## CoNi3 (space group #166)
HSE06 results
remark: doubtful: it includes the strain energy of another functional's geometry
enthalpy of formation: -0.06 eV atom⁻¹

## Mo2ReSe6 (space group #8), sheet, layer number N = 1
rVV10 results
enthalpy of formation: -0.30 eV atom⁻¹

## Mn4Ir3PtSn4 (space group #215)
PET-OMat-S (machine-learned potential) results
remark: not the ground state
enthalpy of formation: -0.16 eV atom⁻¹

## Hf3BSe3 (space group P21/m)
r2SCAN results
enthalpy of formation: -1.34 eV atom⁻¹